DFT results

Formula	Symmetry	Method	K0 [GPa]
Zr2MoGe2	P4/mbm	PET-OMAD-S (machine-learned potential)	155
Nb10Pb7	P-31m	DFT (r2SCAN)	111
L21 ZrPd2In	-	SevenNet-l3i5 (machine-learned potential)	144
PtRu8	I4/mmm	PET-OMat-S (machine-learned potential)	286